DFT results

At the r²SCAN+rVV10 level, a single adatom of Cu on Ru(0001) with one quarter of its top-layer sites taken by In (remark: not checked against measurements; the slab's magnetism may be an artefact; the added element's arrangement is assumed) shows a lowest hopping diffusion barrier of 0.604 eV.

At the RPBE level, a single Ir adatom on Cu(110) under 3% of biaxial tension (remark: not checked against measurements; the adatom is metastable, as it's lower once it enters or rearranges the surface) shows a lowest hopping diffusion barrier of 0.463 eV, an E_a for hopping along the second-fastest diffusion direction of 1.744 eV and an adatom–substrate atom exchange barrier of 0.292 eV.

At the GGA-PBEsol level, a single Rh adatom on Rh(111) with Sb in a quarter of its top layer (remark: not checked against measurements; the added element's arrangement is assumed) shows a lowest hopping diffusion barrier of 0.167 eV.

According to rev-vdW-DF2, a single Rh adatom on bare Ti-terminated TiN(111) (remark: the same calculation in r2SCAN+rVV10 missed its lab check on barriers; the program warned about an electronic state) has a lowest hopping diffusion barrier of 0.209 eV.

According to RPBE, a single Ir adatom on Ir(111) under 1.5% biaxial compressive strain (remark: not checked against measurements) has a lowest hopping diffusion barrier of 0.319 eV.

According to r²SCAN+rVV10, a single Cu adatom on fcc Co(111) (remark: this method missed its lab check on barriers) has a lowest hopping diffusion barrier of 0.058 eV.

According to RPBE, a single adatom of Mo on W(110) with one quarter of its top-layer sites taken by Pt (remark: not checked against measurements; the added element's arrangement is assumed) has a lowest hopping diffusion barrier of 1.178 eV and an adatom–substrate atom exchange barrier of 0.939 eV.

At the GGA-PBEsol level, a single Au adatom on Mo(110) (remark: the same calculation in r2SCAN+rVV10 missed its lab check on barriers) shows a lowest hopping diffusion barrier of 0.236 eV.

According to r²SCAN+rVV10, an isolated Co adatom on a pseudomorphic Nb monolayer on Ta(110) (remark: not checked against measurements; functionals disagree on its spin; the added element's arrangement is assumed) has a lowest hopping diffusion barrier of 0.336 eV.

At the rev-vdW-DF2 level, a single Ir adatom on Cl-terminated Si(111) (one Cl per surface Si atom) (remark: the same calculation in r2SCAN+rVV10 missed its lab check on barriers; it lies within the top layers, so is no ordinary adatom; the saddle lies beneath the surface) shows a lowest hopping diffusion barrier of 0.332 eV.

According to r²SCAN+rVV10, a lone N atom on otherwise adsorbate-free θ-TaN(0001) with Ta as the outermost layer (remark: this method missed its lab check on barriers; the slab's magnetism may be an artefact) has a lowest hopping diffusion barrier of 0.468 eV.